Simulation summary

An Al atom (bonded to 4 N; one of 2 alike) of gaseous tris(dimethylamido)aluminium dimer ([Al(NMe2)3]2) (isolated molecular species) was studied in r2SCAN on r2SCAN+rVV10 geometries, where its Q_Bader of Al (ground state) equals 2.40 e, its QTAIM charge of Al in the presence of the core hole, including the hole's charge equals 2.71 e and its max–min spread in initial-state Al 2p3/2 chemical shifts among like atoms equals 0.20 eV.
Within r2SCAN+rVV10, wurtzite Al₀.₆₇Sc₀.₃₃N doped with O (6.25% of anion sites), charge-compensated by cation vacancies (2.08% of cation sites) (stress-free, one Al₃₁Sc₁₆N₄₅O₃ SQS, most favourable unconstrained ferroelectric reversal path identified in a cell of 48 f.u.) is found to have a volume per cation site at the transition state of 23.19 Å³, a transition-state c/a ratio of 1.511 and a calculated energy band gap (at the transition state) of 3.26 eV.
the product complex of the gas-phase abstraction Ni(tmeda)Cl2 + SiH3 → Ni(tmeda)Cl + SiH3Cl (doublet; tmeda: tetramethylethylenediamine) was studied in ωB97M-V//ωB97X-D3(BJ) (ωB97X-V for some structures) (remark: not checked against measurements), where its ΔH(298 K) relative to separated reactants equals -154.7 kJ mol⁻¹.
the reaction MoCl4* + SiH3* → MoCl3* + SiH3Cl* on Si-terminated hexagonal MoSi2(10-11) was studied in harmonic transition-state theory on rev-vdW-DF2 (remark: this method missed its lab check on barriers; the surface itself rearranges; a much lower path may exist; further bonds break past the saddle), where its log10 of the forward rate constant in site⁻¹ s⁻¹ at 200 °C and unit coverages equals -4.2, its log10 of the forward rate constant in site⁻¹ s⁻¹ at 300 °C and unit coverages equals -1.3, its log10 of the forward rate constant in site⁻¹ s⁻¹ at 400 °C and unit coverages equals 0.7 and its log10 of the reverse rate constant in s⁻¹ at 300 °C, per site at unit coverages equals -2.7.
Within RPBE at r2SCAN's lattice, a substitutional B atom neighboring an O interstitial (B_Si–Oᵢ) in silicon (Si) (charge -1, C1 but nearly Cs symmetry, local vibrational mode: the highest of 5, an asymmetric Si-O-Si stretch) is found to have a vibrational wavenumber in the harmonic approximation using a cell with 64 sites and a single k point of 1077 cm-1.
InCl3 adsorbed on α-quartz SiO2(0001) with 9.7 geminal silanols per nm² (coverage 0.70 per nm², intact) was studied in r2SCAN+rVV10, where its sum of the net atomic Bader charges over the adsorbate equals -0.04 e and its adsorption-induced vacuum level shift equals 0.43 eV.
CHNH₂* → CNH₂* + H* on W(110) was studied in optB88-vdW//rev-vdW-DF2 (remark: not checked against measurements), where its reaction energy relative to isolated adsorbed species, without coadsorbate interactions equals -0.57 eV.
Within ωB97X-D3(BJ), the activated complex through which GeCl₄ and AlI₃ exchange ligands in the gas phase to form GeCl₃I and AlClI₂ (singlet pathway) is found to have an Al···Cl separation in the nascent bond of 2.26 Å and a Mayer bond order of the forming Al-Cl bond of 0.71.